First-principles data

ordered Hf0.25Zr0.75O2 (Cm) by MACE-MPA-0+D3(BJ) (machine-learned potential) -> G_VRH 45.80 GPa, Hill-averaged Young's modulus 125.2 GPa, ν_VRH 0.367, longitudinal sound speed in the polycrystalline material 6.391 km/s, transverse acoustic velocity v_T in polycrystalline form 2.930 km/s, Debye temperature derived from elastic moduli 398.2 K
alpha-cristobalite GeO2 by DFT-PBEsol -> G_VRH 23.43 GPa, Hill-averaged Young's modulus 49.23 GPa, elastic stiffness c12 1.92 GPa, elastic stiffness c13 9.03 GPa, elastic stiffness c33 40.60 GPa, elastic stiffness c44 43.15 GPa [experiment: GeO2 (amorphous): Young's modulus 43 GPa; GeO2 (rutile structure, P42/mnm): shear modulus 150.8 GPa (298 K, isotropic average)]